Simulation summary

At the PBEsol level, the band of the Si-O stretch of O bonded to Hf and Si (mixed with the Hf-O stretch of O bonded to Hf and Si; one mode per cell) at the reacting site after the step O-HfBr3* + H2O → O-HfBr2(OH)* + HBr (earlier: HfBr4 binds at O-H and loses Br as HBr) on alpha-cristobalite SiO₂ (101) surface carrying 4.9 × 10¹⁴ single silanols/cm² (1.6 nm² cell) (remark: not checked against measurements; the product may have lower forms; rough, from few k-points) shows an in-plane infrared intensity I_x + I_y per cell of 110 km/mol.